DFT results

crystal, space group, system, method, remark, result, measured
Hf2Al, P63/mmc, -, r2SCAN meta-GGA, -, density 10.78 g/cm³; mean distance to the nearest neighbour 2.836 Å; lattice constant a 4.818 Å; lattice constant c 5.887 Å; mean distance from the Hf site to its first shell of neighbours 3.071 Å, Hf2Al (I4/mcm): density 10.283 g/cm³ (X-ray)
GaSbSSe3, "P1, No. 1", -, r2SCAN meta-GGA, -, theoretical band gap 1.56 eV, -
Li2AgBiBr6, "R3, No. 146", fixed Li2AgBiCl6 cell, DFT (PBEsol), -, theoretical band gap 2.46 eV, -
Cu2MgSiSe2Te2, "Fmm2, No. 42", -, DFT (PBEsol), -, formation energy -0.36 eV per atom, -
CoPdAgIn, "Pmmm, No. 47", [001]–[010] shear strain: +3%, vdW-DF-C09, doubtful: it relaxed to a cell whose proportions differ from the given one's by over 8%, magnetic moment 0.25 μB per atom, -
Ta6PtAg, "Pm-3, No. 200", -, r2SCAN meta-GGA, doubtful, phonon-limited resistivity at 300 K 144.2 μΩ cm, -
Cd4Zn2Se3STe2, "C2, No. 5", -, evGW@r²SCAN, -, theoretical band gap 1.71 eV, -
Rb2PI5, "I4mm, No. 107", -, HISS, -, elastic constant C13 7.24 GPa; elastic constant C33 13.41 GPa; elastic constant C44 5.95 GPa; Poisson's ratio (Hill average) 0.274; longitudinal speed of sound in a polycrystal 2.023 km/s; transverse speed of sound in a polycrystal 1.129 km/s, -
PtNiTe4, "C2/m, No. 12", -, r²SCAN+D3(BJ), -, mean distance from the Te site to its 3 nearest neighbours 2.641 Å, -
Na2CuAsS4, "I-42m, No. 121", -, MACE-MPA-0 (machine-learned potential), doubtful: the cell is unstable against strain in DFT, elastic constant C44 2.58 GPa; Poisson's ratio (Hill average) 0.405; longitudinal speed of sound in a polycrystal 4.018 km/s; transverse speed of sound in a polycrystal 1.604 km/s; elastic Debye temperature 188.1 K, -
BiSeO, "I4/mmm, No. 139", uniaxially strained by -1% along [001], DFT (PBEsol), -, volume 20.1 Å³ per atom, -
BaCaCu4Si4N2, "Cmmm, No. 65", -, DFT-LDA, doubtful: it includes the strain energy of another functional's geometry, formation energy -0.59 eV per atom, -
Ta5W, Cmmm, -, revTPSS, -, density of states within about 0.4 eV of the Fermi level 1.110 states/eV per atom, -
BaSnS2, "Pm, No. 6", -, HSEsol, -, theoretical band gap 1.21 eV, "BaSnS2 (monoclinic, P21/c): band gap 2.4 eV"
YInF6, "Fm-3m, No. 225", -, r2SCAN meta-GGA, -, electron effective mass 0.66 electron masses, -
LiLuPdSn, "F-43m, No. 216", -, HISS+SOC, doubtful, electron effective mass 0.36 electron masses, -
MgLa2HfO6, "C2/m, No. 12", -, rVV10, doubtful, hole mass (harmonic mean over directions) 2.138 m_e, -
CaAl2Se3S, "Ccc2, No. 37", -, r2SCAN meta-GGA, -, static dielectric constant 13.3, -
CdHgS2, "I-42d, No. 122", (100)-plane biaxial strain: +0.5%, r2SCAN meta-GGA, -, "energy relative to the unstrained cell 0.170 meV/atom; mean in-plane stress, positive in tension 0.210 GPa", -
Ba2SrSc, "P4mm, No. 99", -, r2SCAN meta-GGA, -, volume 49.6 Å³ per atom, -
MgZrTeO6, "P312, No. 149", (11-20)-plane biaxial strain: +1%, TM, -, volume 12.1 Å³ per atom, -
Zn2Al3InO8, "R-3m, No. 166", -, DFT (PBEsol), -, volume 10.2 Å³ per atom, -
Ir2ZnGe, "Fm-3m, No. 225", -, DFT (PBEsol), -, bulk modulus 244 GPa, -
AuGeBi, "P3m1, No. 156", -, PET-OMat-S (machine-learned potential), doubtful: it relaxed to a cell whose proportions differ from the given one's by over 8%; without LO-TO splitting, highest zone-center phonon 160 cm⁻¹, -
Zr5Ga, "Cmmm, No. 65", -, r2SCAN meta-GGA, -, volume 21.5 Å³ per atom, -
anatase (titanium dioxide), -, uniaxially strained by +1.5% along [100], PET-MAD-S 1.6+D3(BJ) (machine-learned potential), -, "energy relative to the unstrained cell 1.754 meV/atom; uniaxial stress, positive in tension 3.417 GPa", -
Hg2Al, P63mc, -, DFT (PBEsol), -, volume 22.0 Å³ per atom, -
V3Ta2MoC6, P4mm, -, HSE12, -, volume 9.8 Å³ per atom, -
TiMoCu, "P4/nmm, No. 129", (100)-plane biaxial strain: -0.75%, DFT (PBEsol), -, "density of states within about 0.2 eV of the Fermi level 0.523 states/eV per atom; Drude plasma energy (mean over directions) 4.703 eV; resistivity times mean free path, ρλ (mean over directions) 10.98 10⁻¹⁶ Ω m²; energy relative to the unstrained cell 1.658 meV/atom; mean in-plane stress, positive in tension -2.501 GPa", -
Zr6CB5, P4/mmm, -, HSE06 hybrid DFT, -, theoretical band gap 0.00 eV, -
GeSi2, "I41/amd, No. 141", -, PBEsol on HSE06 bands+SOC, -, "hole mobility at 300 K (in the basal plane) 1273 cm²/(V s); hole mobility at 300 K (along c) 1243 cm²/(V s); hole mobility at 300 K (in the strained plane, on average) 1273 cm²/(V s); hole mobility at 300 K (normal to the strained plane) 1243 cm²/(V s)", -
Cs2ScBiTe4, "P2/m, No. 10", -, DFT (PBEsol), doubtful, hole mass (harmonic mean over directions) 0.309 m_e, -